compound & symmetry & theory & result \\
\hline
Sr4TiMo3O12 & P2/m & HSE06 & calculated VBM–CBM gap 1.1 eV \\
Y₄SnSe₂S & Imma & HSE06 & calculated band gap with SOC 0.00 eV \\
Na2YbMoO4(PO4) & Ibca & r2SCAN & linear pressure coefficient of E_g 14.7 meV/GPa; calculated band gap volume deformation potential -0.95 eV; calculated slope of the minimum direct gap vs. ln(V/V_0) -0.90 eV; fractional change in magnetic moment per fractional change in volume 0.02; bulk modulus B 64.7 GPa \\
La₂Ni₈Sb & Amm2 & r2SCAN & Sb 5s PDOS per atom integrated over occupied states 1.5; occupied Sb 5s band center relative to the Fermi level -10.54 eV; Sb 5p PDOS per atom integrated over occupied states 3.7; occupied Sb 5p band center relative to the Fermi level -4.09 eV \\
Na₄PuO₄(OH)₃·2H₂O & P1̄ & r2SCAN+U & magnetization 0.051 T \\
DyPdPb & P6̄2m & r2SCAN & Pb 6p PDOS per atom integrated over occupied states 2.8; occupied Pb 6p band center relative to the Fermi level -2.82 eV \\
Ca₂PdPt₄Si₃ & P4̄m2 & r2SCAN & crystal density 9.87 g cm⁻³ \\
Ir₂Al₂Si & P3̄m1 & r2SCAN & zz component of the Al electric-field-gradient tensor in its principal axis system -2.18 ×10²¹ V/m²; Al-site field-gradient asymmetry parameter 0.00; absolute value of the nuclear quadrupole coupling constant of aluminum 7.71 MHz; highest-frequency Al NQR line 2.31 MHz; zz component of the Si electric-field-gradient tensor in its principal axis system 4.88 ×10²¹ V/m²; Si-site field-gradient asymmetry parameter 0.00 \\
LiLa₂Pt₄Ge₃ & P4̄m2 & r2SCAN & ρλ along the worst axis 36.2 ×10⁻¹⁶ Ω m² \\
URhGa₅ & P4/mmm & r2SCAN & crystal density 9.05 g cm⁻³ \\
Sr₂AgTe₃ & Cmcm & r2SCAN+rVV10 & mean Bader atomic volume of silver 23.5 Å³; mean Bader atomic volume of strontium 20.4 Å³; mean Bader atomic volume of tellurium 44.4 Å³ \\
Y₄TeSe₃ & P6₃/mmc & r2SCAN+rVV10 & real part of the dielectric function at 633 nm -7.7; imaginary permittivity ε″ at 633 nm 4.3 \\